crystal & space group & case & functional & result \\
\hline
BaNiPF & P4/nmm & (001) in-plane biaxial strain of +1.6%, no out-of-plane cell relaxation & GGA-PBEsol & wavenumber of the lowest-lying optical phonon at the Brillouin zone centre (negative if imaginary) -47.70 cm-1 \\
Zr$_3$Pt$_2$ & P$\bar{3}$m1 & - & r²SCAN & wavenumber of the lowest-lying optical phonon at the Brillouin zone centre (negative if imaginary) 68.80 cm-1 \\
Si$_2$GeSn & Cm & - & r²SCAN & wavenumber of the lowest-lying optical phonon at the Brillouin zone centre (negative if imaginary) 33.53 cm-1 \\
KTaN2 & I-42d & - & r²SCAN & wavenumber of the lowest-lying optical phonon at the Brillouin zone centre (negative if imaginary) 81.16 cm-1; average lattice thermal conductivity at room temperature 2.573 W m-1 K-1; basal-plane (⊥ c) lattice thermal conductivity at room temperature 2.844 W m-1 K-1; κ$_{ph}$ ∥ c at room temperature 2.033 W m-1 K-1; orientation-averaged phonon thermal conductivity at room temperature for isotopically pure material 2.578 W m-1 K-1 \\
Ga$_3$Al$_3$P$_2$Sb$_4$ & P3m1 & same cell size and shape as Ga$_3$Al$_3$As$_2$Sb$_4$ & r²SCAN & wavenumber of the lowest-lying optical phonon at the Brillouin zone centre (negative if imaginary) 35.35 cm-1 \\
Fe$_7$Pd & Im$\bar{3}$m & - & PET-OMat-S (machine-learned potential) & wavenumber of the lowest-lying optical phonon at the Brillouin zone centre (negative if imaginary) 125.3 cm-1 \\
HgO & R3m & - & r²SCAN & wavenumber of the lowest-lying optical phonon at the Brillouin zone centre (negative if imaginary) 18.85 cm-1 \\
TiGaSb & P4/nmm & - & PET-OMat-S (machine-learned potential) & wavenumber of the lowest-lying optical phonon at the Brillouin zone centre (negative if imaginary) 74.62 cm-1 \\
MgCu2SnSe4 & P-42m & - & DFT-LDA & wavenumber of the lowest-lying optical phonon at the Brillouin zone centre (negative if imaginary) 43.68 cm-1 \\
SrB$_2$PtO$_6$ & R$\bar{3}$ & (11$\bar{2}$0) in-plane biaxial strain of +3%, no out-of-plane cell relaxation & r²SCAN & wavenumber of the lowest-lying optical phonon at the Brillouin zone centre (negative if imaginary) 101.2 cm-1; mean high-frequency relative permittivity 4.150; direction-averaged n(0) 2.037 \\
ScGe & Cmcm & [001]–[100] shear strain: +3% & HISS & wavenumber of the lowest-lying optical phonon at the Brillouin zone centre (negative if imaginary) 119.0 cm-1 \\
MoSi2-type Au$_2$Al & - & (001) in-plane biaxial strain of +1%, no out-of-plane cell relaxation & EAM (force field) & wavenumber of the lowest-lying optical phonon at the Brillouin zone centre (negative if imaginary) 91.74 cm-1 \\